Calculated properties

compound	space group	method	average nearest-neighbor distance around Ta (CN = 7) [Å]
Y$_2$TaNbO$_8$	P1, #1	DFT (PBEsol)	2.058